Computed values

NbO(AsO4) in Pna21; r2SCAN; niobium electric field gradient (V_zz) 3.53 ×10²¹ V/m²; EFG asymmetry parameter η at the Nb site 0.48; absolute value of the nuclear quadrupole coupling constant of niobium 27.3 MHz; position of the highest-frequency peak in the niobium NQR spectrum 4.46 MHz; arsenic electric field gradient (V_zz) -1.83 ×10²¹ V/m²; EFG asymmetry parameter η at the As site 0.76
Co3Ni3Ir in P63/m; r2SCAN; cell volume per atom 11 Å^3/atom